Calculations on a trigonal lanthanum oxide (0001)/tetragonal La2Pd2O5(100) junction with r2SCAN+rVV10 yield a work of separation of 1.08 J/m², a shortest distance across of 2.27 Å and an interface dipole of 1.01 eV.
Calculations on silicon(111) with a pentatantalum trisilicide overlayer, with interfacial N with r2SCAN meta-GGA yield an interface energy of 1.10 J/m².
Calculations on R-3m BaTiF6(11-20) on F-43m AlAs(110) with r2SCAN+rVV10 yield a work of separation of 0.41 J/m², a shortest distance across of 1.71 Å and an interface dipole of -0.96 eV.
With r2SCAN+rVV10 with HSE06 band edges, we obtain for tin(100) deposited on beryllium aluminate (100) an electron barrier of 4.97 eV.